* diamond-cubic Ge, Bi–vacancy pair (E center) (BiGe–VGe), at the measured lattice, charge -2, spin 1/2, about Cs symmetry, nucleus: Ge with 4 Ge at 2.45 to 2.46 Å, 4.24 Å from the atom with the most spin, mean of 2 alike: DD-PBE0 on HSE06 geometries (remark: probably depends on the cell's size; sensitive to the k-mesh; the isotropic part lacks core polarization) ⁷³Ge Fermi contact hyperfine interaction -2.95 MHz, b(⁷³Ge) (hyperfine tensor with A∥ = a + 2b) -1.07 MHz